Computed values

| Compound | Space group | Theory | Remark | Alloy formation enthalpy from the Cmmm parent compounds Sr2Cu3O5 and Ba2Cu3O5 [meV/atom] |
|---|---|---|---|---|
| BaSrCu3O5 | Amm2 | LDA | doubtful: it includes the strain energy of another functional's geometry | 14.95 |